Within PET-OMAD-S (machine-learned potential), orthorhombic MoTiHf2N2 [#38] is found to have a ΔEf of -1.22 eV atom⁻¹.